[DFT-r2SCAN] Mo3Nb2W6 (space group #12), (110) surface plane, 8.8 Å thick layer: mean nearest-neighbor separation = 2.660 Å, film thickness (nucleus to nucleus) = 8.255 Å, shortest nearest-neighbor distance = 2.614 Å
[DFT-r2SCAN] Al6Co5Ir (space group #65), (010) surface plane, 18.2 Å thick layer: mean nearest-neighbor separation = 2.432 Å, film thickness (nucleus to nucleus) = 16.42 Å, shortest nearest-neighbor distance = 2.363 Å
[DFT-r2SCAN] Ge3Si3Ta2Ti (space group #5), (001) surface plane, 20.0 Å thick layer: mean nearest-neighbor separation = 2.595 Å, film thickness (nucleus to nucleus) = 18.10 Å, shortest nearest-neighbor distance = 2.524 Å
[DFT-PBEsol] HfCrP (space group P-62m), (10-10) surface, 22.7 Å film: mean nearest-neighbor separation = 2.459 Å, film thickness (nucleus to nucleus) = 21.43 Å, shortest nearest-neighbor distance = 2.325 Å
[DFT-r2SCAN] Cr4Mo (space group #87), (100) surface plane, 9.7 Å thick layer: mean nearest-neighbor separation = 2.402 Å, film thickness (nucleus to nucleus) = 8.565 Å
[DFT-r2SCAN] Au3Cu3Ga (space group P63/m), (0001) surface, 6.7 Å film: mean nearest-neighbor separation = 2.601 Å, film thickness (nucleus to nucleus) = 4.716 Å, shortest nearest-neighbor distance = 2.556 Å
[DFT-r2SCAN] Ni4Ru (space group #71), (001) surface plane, 6.2 Å thick layer: mean nearest-neighbor separation = 2.409 Å, film thickness (nucleus to nucleus) = 4.781 Å, shortest nearest-neighbor distance = 2.390 Å
[DFT-r2SCAN] Cl6MnTlV (space group #149), (11-20) surface plane, 12.6 Å thick layer: mean nearest-neighbor separation = 2.433 Å, film thickness (nucleus to nucleus) = 12.20 Å, shortest nearest-neighbor distance = 2.211 Å
[DFT-r2SCAN] Al5Cu (space group #47), (110) surface plane, 4.5 Å thick layer: mean nearest-neighbor separation = 2.703 Å, film thickness (nucleus to nucleus) = 2.416 Å, shortest nearest-neighbor distance = 2.577 Å
[DFT-r2SCAN] ScCrO4 (space group I41/amd), (110) surface, 7.2 Å film: mean nearest-neighbor separation = 1.756 Å, film thickness (nucleus to nucleus) = 6.720 Å, shortest nearest-neighbor distance = 1.657 Å
[DFT-r2SCAN] Au3InSb2 (space group #139), (100) surface plane, 7.9 Å thick layer: mean nearest-neighbor separation = 2.761 Å, film thickness (nucleus to nucleus) = 6.279 Å, shortest nearest-neighbor distance = 2.717 Å
[DFT-r2SCAN] PdTa8 (space group #139), (100) surface plane, 4.8 Å thick layer: mean nearest-neighbor separation = 2.710 Å, film thickness (nucleus to nucleus) = 2.893 Å, shortest nearest-neighbor distance = 2.689 Å